DFT results

With r2SCAN meta-GGA, we obtain for FeTeS in #31 a volume of 17.3 Å³ per atom. Calculations on IrCoSrAs2 in #119 with r2SCAN meta-GGA yield a nearest neighbours (Co–As) of 2.40 Å, a nearest neighbours (Ir–As) of 2.40 Å and a nearest neighbours (Sr–As) of 3.33 Å. Calculations on Sc3NbCo4 in I4/mmm with r2SCAN meta-GGA yield an elastic constant (C11) of 224 GPa, an elastic constant (C12) of 82.1 GPa, an elastic constant (C13) of 70.3 GPa, an elastic constant (C33) of 229 GPa, an elastic constant (C44) of 70.7 GPa and an elastic constant (C66) of 80.3 GPa. Calculations on OsNaRbF6 in #149 with r2SCAN meta-GGA yield a quadrupole coupling size (Na) of 2.09 MHz, a highest NQR line (Na) of 1.04 MHz, a field gradient Vzz (F) of 13.8 ×10²¹ V/m² and a field gradient's asymmetry (F) of 0.42. Calculations on MoO5Te in #14 with r2SCAN+rVV10 yield a bulk modulus of 39 GPa. Calculations on Sn2InZn in #123 with r2SCAN meta-GGA yield a unscreened plasma energy of free electrons of 9.46 eV, a least unscreened plasma energy over polarisations of 8.21 eV, a lowest plasmon of 12.37 eV, a plasmonic quality −ε1/ε2 at 633 nm of 1.9, a sunlight absorbed by an opaque piece of 12 % and a daylight through a 10 nm film of 11 %. Calculations on Y6SnS5 in C2/m with r2SCAN meta-GGA yield an elastic constant (C46) of 26.8 GPa. With r2SCAN meta-GGA, we obtain for Li2IrSi3 in P63/mmc an interband ε2 (0.5 eV) of 24, an interband ε2 (0.75 eV) of 22, an interband ε2 (1 eV) of 10, an interband ε2 (1.25 eV) of 7.1, an interband ε2 (1.5 eV) of 5.1 and an interband ε2 (2 eV) of 12.